DFT results

pyrite-type RhO2 was studied in DFT (PBEsol), where its atomic volume equals 9.3 A^3/atom.

Ni10Pd2Pt2CoMn [I4/mmm] was studied in MACE-MPA-0 (machine-learned potential), where its atomic volume equals 12.4 A^3/atom.

Within DFT (r2SCAN), Y6AsP4Bi [C2/m] is found to have an atomic volume of 24.6 A^3/atom.

Within r2SCAN+SOC, RuYSb2 [P4/nmm] is found to have an atomic volume of 23.0 A^3/atom.

Within DFT (r2SCAN), BaMo2O6 [P-31m] is found to have an atomic volume of 15.3 A^3/atom.

TaCaBa2O6 [C2/m] was studied in DFT (PBEsol), where its atomic volume equals 15.1 A^3/atom.

ordered Mo0.75W0.25O3 [Cm] was studied in r2SCAN+rVV10, where its atomic volume equals 12.3 A^3/atom.

Y2Pt2In3 [C2/m] was studied in DFT (r2SCAN), where its atomic volume equals 22.1 A^3/atom.

Within PET-OMat-S (machine-learned potential), PdLa [P21/m] is found to have an atomic volume of 25.9 A^3/atom.

Within DFT (PBEsol), Al3N2As [Cmc21] is found to have an atomic volume of 13.4 A^3/atom.

InNi3Ag [C2/m] was studied in DFT (PBEsol), where its atomic volume equals 13.6 A^3/atom.

Ga2ZnCu2Se2S3 [Cm] was studied in DFT (LDA), where its atomic volume equals 19.2 A^3/atom.

Within PET-MAD-S 1.6 (machine-learned potential), FrPbBi [Imm2] (remark: doubtful: it relaxed to a cell whose proportions differ from the given one's by over 8%) is found to have an atomic volume of 44.3 A^3/atom.

V3SrO8 [C2/m] was studied in DFT (r2SCAN), where its atomic volume equals 14.1 A^3/atom.

Within DFT (r2SCAN), Cu3TlS2 [C2/m] is found to have an atomic volume of 18.0 A^3/atom.

Within r2SCAN+rVV10, Ta2TiVFe2 [C2/m] is found to have an atomic volume of 14.0 A^3/atom.